compound; symmetry; case; theory; remark; result
SnSi6C; Pm; -; GFN1-xTB (tight binding); -; cell volume per atom 19.5 Å³/atom
Cd3Mg2SSe4; R3m; -; vdW-DF3-opt1; -; cell volume per atom 26.9 Å³/atom
InTaO4; Cmmm; -; GGA-PBEsol; -; lowest optical-branch frequency at the BZ center (negative for an imaginary mode) 38.54 cm⁻¹
CuSn4; Ccce; -; GGA-PBEsol; -; bulk modulus K 61 GPa
Pb3Zn2Se5; C2/m; -; GGA-PBEsol; -; enthalpy of formation -0.43 eV/atom
MgPtPd2; P4/mmm; -; r²SCAN; doubtful; average electron speed at the Fermi level 3.645 10⁵ m/s
PNO; Cc; under biaxial strain of +1.5% in the (001) plane; vdW-DF-C09; -; cell volume per atom 12.0 Å³/atom
Sc2Pd3In2; R-3m; -; r²SCAN+SOC; -; mean density of states in a window of roughly ±0.2 eV centred on EF 0.381 states/eV per atom
BaSr3Mg4; Im-3m; -; HSEsol; -; computed bandgap energy 0.00 eV
WReTe4; R3m; -; r²SCAN; doubtful: it includes the strain energy of another functional's geometry; enthalpy of formation 0.05 eV/atom
TiTaSi2; P2/m; -; LDA; doubtful: it includes the strain energy of another functional's geometry; enthalpy of formation -0.27 eV/atom
Si3GeSn2; I-4m2; under biaxial strain of +1% in the (001) plane; GFN1-xTB (tight binding); -; "energy relative to the unstrained structure 1.320 meV/atom; average of the two in-plane principal stresses (tension taken as positive) 0.811 GPa"